Simulation summary

Compound, Space group, Case, Method, Remark, Result, experiment
cubic BaF2, -, external pressure of 10 GPa, PBE, doubtful, hole mass (harmonic mean over directions) 3.364 m_e, -
AlBNP, P3m1, +0.5% uniaxial strain along [11-20], LDA, -, "hole mass (harmonic mean over directions) 0.406 m_e; energy relative to the unstrained cell 0.309 meV/atom; uniaxial stress, positive in tension 1.745 GPa", -
antifluorite Li2Te, -, uniaxial strain ∥ [111]: -1.2%, PBEsol, -, "hole mass (harmonic mean over directions) 0.447 m_e; energy relative to the unstrained cell 0.504 meV/atom; uniaxial stress, positive in tension -0.602 GPa", -
trigonal CaMg2P2, P-3m1, -, LDA, -, hole mass (harmonic mean over directions) 0.324 m_e, -
K2PdC2, P-3m1, -, PBE, doubtful, hole mass (harmonic mean over directions) 0.719 m_e, -
antifluorite Na2S, Fm-3m, external pressure of 4 GPa, GLLB-SC, doubtful, hole mass (harmonic mean over directions) 1.332 m_e, -
InGaAlP3, P3m1, +2.4% uniaxial strain along [0001], PBE, -, hole mass (harmonic mean over directions) 0.247 m_e, -
zinc-blende InP, F-43m, "+2.4% strain along [111], no Poisson relaxation", PBE, doubtful: the gap is so narrow that the bands may be inverted, hole mass (harmonic mean over directions) 0.068 m_e, unstrained InP (F-43m): hole mass = 0.4 m_e (averaged)
trigonal B2NP, P3m1, ε_biax = +0.75% in the (0001) plane, PBE, -, "hole mass (harmonic mean over directions) 0.331 m_e; energy relative to the unstrained cell 1.336 meV/atom; mean in-plane stress, positive in tension 3.827 GPa", -
cubic GaP, -, ε_biax = -0.75% in the (001) plane, PBE, -, "hole mass (harmonic mean over directions) 0.194 m_e; energy relative to the unstrained cell 0.990 meV/atom; mean in-plane stress, positive in tension -1.021 GPa", unstrained GaP (F-43m): hole mass = 0.5 m_e (mean value)
3R-YCuO2, -, -, PBE+U, doubtful, hole mass (harmonic mean over directions) 2.857 m_e, -
tetragonal Li2CaPbO4, I-42m, -, LAK, -, hole mass (harmonic mean over directions) 3.557 m_e, -
cubic CaPb3Te4, Pm-3m, -, PW91, -, hole mass (harmonic mean over directions) 0.111 m_e, -
cubic Sn3Si5, P-43m, -, PBE, -, hole mass (harmonic mean over directions) 0.130 m_e; shear modulus (Hill average) 41.49 GPa; Young's modulus (Hill average) 102.0 GPa; highest zone-centre vibration of the computed cell 412.4 cm⁻¹; energy of mixing from Sn and Si in the Fd-3m structure 141.8 meV/atom; Poisson's ratio (Hill average) 0.229, -
trigonal InGaP2, P3m1, in the InAlP2 lattice, PBEsol, -, hole mass (harmonic mean over directions) 0.186 m_e, -
orthorhombic In2AlN3, Imm2, in the Ga2AlN3 lattice, LDA, doubtful, hole mass (harmonic mean over directions) 0.499 m_e, -